Calculated properties

r²SCAN predicts that the (10-10) face of trigonal AgMgAlF6 (space group P-31c, trigonal) (top layer half a layer of Ag, then 2 F, from the bulk band edges) has an EA of 2.38 eV.

r²SCAN gives the (310) face of tetragonal BaC4O4 (space group I4/mcm, tetragonal) (top layer O (out of CO2), then half a layer of Ba, CO (out of CO2) and C, from the bulk band edges) an EA of 2.11 eV.

HSE06 predicts that the (001) face of monoclinic BaSeO3 (space group P21/m, monoclinic) (top layer O, then Se, from the bulk band edges) has an EA of 0.96 eV.

HSE06 gives the (111) face of triclinic UH12C8O6 (space group P-1, triclinic) (top layer O (out of CO), then H, C, O, H, HCO, C (out of CO) and H, from the bulk band edges) an EA of 5.12 eV.

r2SCAN+rVV10 gives the (01-1) surface of Rb4Fe2S5 (space group P-1) (ending in Rb over 2 Rb, from the bulk band edges) an EA of 2.33 eV.

HSE06 gives the (010) face of orthorhombic MgB2C2 (space group Pnnm, orthorhombic) (top layer half a layer of Mg, then BC, from the bulk band edges) an EA of 0.14 eV.

r²SCAN predicts that the (100) surface of Ba3Er2Cu2PtO10 (space group C2/m) (ending in ErO2 over O, from the bulk band edges) (remark: 4f levels left out) has an EA of 2.04 eV.

r2SCAN+rVV10 predicts that the (001) surface of (H3O)CdCl3 (space group Pnma) (ending in Cl over Cl and Cd, from the bulk band edges) has an EA of 3.75 eV.

HSE06 gives the (10-11) face of 21R-SiC (top layer C, then Si, C, Si and C, from the bulk band edges) an EA of 3.48 eV. In experiments on SiC (phase not stated), the electron affinity is 4 eV.

r2SCAN+rVV10 gives the (20-1) surface of CaSb2F8 (space group C2/m) (ending in F over F, from the bulk band edges) an EA of 1.58 eV.

HSE06 predicts that the (010) face of orthorhombic ordered Mg0.5Cd0.5Te (space group Amm2, orthorhombic) (top layer half a layer of CdTe, then MgTe, from the bulk band edges) has an EA of 3.12 eV.

HSE06 predicts that the (010) surface of Ca2TiO4 (space group Pnma) (ending in half a plane of Ca over O, from the bulk band edges) has an EA of 0.67 eV.